At the AM05 level, pyrite-type GeN2 shows a calculated largest energy gap near the Fermi level of 2.231 eV and a calculated HOMO-LUMO energy gap ΔEHL of 2.231 eV.
At the HSE level, a neutral Hf-on-Fe antisite in Hf2V3Fe (R-3m) (24-atom cell) shows a density of electronic states g(E) within roughly 0.4 eV on either side of the Fermi level of 0.725 states/eV per atom.